Simulation summary

Fe6Ga (space group No. 166) by r²SCAN => plasma frequency 5.29 eV, rms Fermi velocity 5.34 ×10⁵ m/s, resistivity times mean free path 12.0 ×10⁻¹⁶ Ω m², lowest plasma frequency 4.88 eV, highest plasma frequency 5.48 eV, resistivity times mean free path along best axis 11.8 ×10⁻¹⁶ Ω m²
ScPtIn2 (space group No. 63) by r²SCAN => plasma frequency 3.80 eV, rms Fermi velocity 5.28 ×10⁵ m/s, resistivity times mean free path 19.2 ×10⁻¹⁶ Ω m², lowest plasma frequency 3.49 eV, highest plasma frequency 4.31 eV, resistivity times mean free path along best axis 15.5 ×10⁻¹⁶ Ω m²
Sc5CoIr4 (space group No. 123) by r²SCAN => plasma frequency 4.00 eV, rms Fermi velocity 6.90 ×10⁵ m/s, resistivity times mean free path 22.7 ×10⁻¹⁶ Ω m², lowest plasma frequency 3.53 eV, highest plasma frequency 4.80 eV, resistivity times mean free path along best axis 16.3 ×10⁻¹⁶ Ω m²
Fe14CoZn (space group No. 65) by r²SCAN => plasma frequency 5.24 eV, rms Fermi velocity 4.72 ×10⁵ m/s, resistivity times mean free path 11.1 ×10⁻¹⁶ Ω m², lowest plasma frequency 5.11 eV, highest plasma frequency 5.43 eV, resistivity times mean free path along best axis 9.25 ×10⁻¹⁶ Ω m²